DFT results

Task: estimate the r2SCAN result for zinc-blende BAs ([110]–[001] shear strain: +3.38%).
Answer: harmonic average of the effective mass of holes over crystal directions 0.234 m0, total energy per atom referenced to zero strain 7.695 meV atom⁻¹ and shearing stress 5.318 GPa

Q: What does PBEsol give for RuNbO4 [Cmmm]?
A: The total magnetic moment per atom is 0.15 μB/atom.